Computed values

hydrogen interstitial close to the amorphous HfO2/amorphous Al2O3 interface, 1.4 Å deep in the amorphous Al2O3 measured from interface #2, number of bonds: 1 to O for charge +1 e, 2 to Hf for charge -1 e by HISS (remark: one site in one model; a metastable level in HSE06; the H stays a proton, with its electrons on the stack's own atoms; the same calculation in HSE06 missed its lab check) → Et − Ev (+1/0), a-HfO2 5.18 eV
O vacancy with added H near the amorphous HfO2/amorphous SiO2 interface, in the amorphous HfO2, 1.2 Å away from interface 1 by TASK (remark: one site in one model; a metastable level in HSE06; the glass itself may hold the carrier; the passivant doesn't stay bonded at the defect; the same calculation in HSE06 missed its lab check) → Et − Ev (+2/+1), a-HfO2 0.85 eV